Calculated properties

Calculations on Mg2ZnCdTe4 (magnesium zinc cadmium telluride) (Pm) ((001) in-plane biaxial strain of +1.2%) with B1WC yield a theoretical lowest direct bandgap of 2.252 eV.